PET-OMat-S (machine-learned potential) gives Ga2 Pd1 Y3 in P4/mmm, #123 a formation energy of -0.70 eV atom⁻¹.